1. monoclinic Mg3SSe2 (010) surface (space group Cc), 12.4 Å thin film: TASK electron affinity (EA) 1.51 eV
2. orthorhombic SrPtH4 (001) surface (space group Immm), 3.5 Å thin film: PBEsol surface energy σ 0.32 J/m^2
3. rhombohedral aluminium chloride (space group R-3), two-dimensional (2D) nanosheet, 4-layer: r2SCAN+rVV10 theoretical Eg^dir 6.141 eV
4. W4NbMoGe4Si8 (space group Amm2): r2SCAN ΔHf -0.20 eV per atom
5. monoclinic InGa5Se5S (space group Cm): LDA (remark: doubtful: it includes the strain energy of another functional's geometry) ΔHf -0.57 eV per atom
6. orthorhombic Pt3Ag7 (110) surface (space group Pmm2), 9.2 Å thin film: EAM (force field) surface energy σ 1.26 J/m^2
7. hexagonal YScCTe (11-20) surface (space group P63mc), 9.2 Å thin film: PBEsol surface energy σ 1.14 J/m^2
8. CsPtF6 (space group R-3m), (11-20) surface, 4.0 Å film: PBEsol work function Φ 7.64 eV